Calculated properties

Compound & Space group & System & Method & Remark & Result \\
\hline
Sr2InRh3O8 & R3m & - & MS2 & doubtful: it includes the strain energy of another functional's geometry & heat of formation -1.56 eV atom⁻¹ \\
MnIr3 & P2/m & - & MS1 & - & total magnetic moment per atom 0.00 μB/atom \\
Y2NiAuC & P4/mmm & with the lattice vectors of Y2NiCuC & DFT-HSE06 & - & electronic DOS in a window of about ±0.2 eV centered on the Fermi energy 0.426 states/eV per atom; spin polarization around the Fermi energy 23.86 %; highest spin moment of any atom 0.555 Bohr magnetons \\
Hf2V3Pt & R-3m & - & DFT-PBEsol & - & elastic stiffness constant C33 332.9 GPa; elastic stiffness constant C44 90.01 GPa; Poisson's ratio from the Hill-averaged bulk and shear moduli 0.313; polycrystalline longitudinal sound velocity 4.955 km/s; transverse wave speed cT in a polycrystalline solid 2.587 km/s; Debye temperature from elastic wave velocities 342.6 K \\
cubic antiperovskite Sr3GeO & Pm-3m & - & SOGGA & - & heat of formation -1.43 eV atom⁻¹ \\
Ba3CaBiTe2Br & Immm & - & PET-OMat-S (machine-learned potential) & - & Debye temperature from elastic wave velocities 165.2 K \\
Ag2PtCuAl2 & C2 & - & DFT-HSE06 & - & electronic DOS in a window of about ±0.2 eV centered on the Fermi energy 0.302 states/eV per atom \\
PbHg2Zn2Se5 & I-4m2 & - & r2SCAN+rVV10 & doubtful & effective mass of electrons 0.14 m₀ \\
MgBeGe2P4 & I-4 & - & DFT-HSE06 & - & computed direct band gap 2.018 eV \\
GaAlSb2 & I-42d & - & DFT-HSE06 & - & computed energy gap 1.40 eV \\
SiGe3 & Cmcm & - & PET-MAD-S 1.6 (machine-learned potential) & - & average κL at 300 K 48.77 W m-1 K-1; mean κ_lat of the monoisotopic crystal at T = 300 K 55.98 W m-1 K-1 \\
Hf2TiAl & Fm-3m & - & DFT-PBEsol & - & heat of formation -0.10 eV atom⁻¹ \\
Mn2FeAl & P4/mmm & - & WC & - & electronic DOS in a window of about ±0.2 eV centered on the Fermi energy 0.768 states/eV per atom; ⟨vF⟩ 2.555 10⁵ m/s; spin polarization around the Fermi energy 3.76 %; highest spin moment of any atom 1.828 Bohr magnetons \\
KTlInNbTe4 & I222 & - & DFT-PBEsol & - & mean atomic volume 34.5 Å³ per atom \\
Rb2Na2MgZn3As4 & Fmm2 & P = 3 GPa & PET-OMat-S+D3(BJ) (machine-learned potential) & - & mean atomic volume 22.1 Å³ per atom \\
Cs2NaLiSe2 & P-4m2 & - & DFT (LDA) & - & hole conductivity effective mass (directional harmonic mean) 0.926 m₀ \\
ZnCd2S3 & P-3m1 & - & BEEF-vdW & - & mean atomic volume 19.8 Å³ per atom \\
Ga3Al2BN6 & P3m1 & - & DFT-r2SCAN & - & computed direct band gap 3.051 eV \\
Sr2Ca2Mg2AsP3 & Cm & shear strain of +1.5% between the [001] and [010] directions & MACE-MPA-0 (machine-learned potential) & - & lowest Γ-point phonon frequency excluding acoustic modes (imaginary reported as negative) 70.19 cm⁻¹ \\
Zn2ScIn3O8 & R-3m & - & SG4 & - & lowest Γ-point phonon frequency excluding acoustic modes (imaginary reported as negative) 74.92 cm⁻¹ \\
VPd2Pt & P4/mmm & - & SevenNet-l3i5 (machine-learned potential) & - & mean atomic volume 15.0 Å³ per atom \\
Rb2Na2STe & P4mm & - & DD-RSH-CAM & - & computed energy gap 3.55 eV \\
Zr2TaRu6Al3 & Cmmm & - & r2SCAN+SOC & - & heat of formation -0.74 eV atom⁻¹ \\
Nb2V3Fe & R-3m & (0001) biaxial strain, ε = +1.5% & DFT-r2SCAN & - & lowest Γ-point phonon frequency excluding acoustic modes (imaginary reported as negative) 129.7 cm⁻¹ \\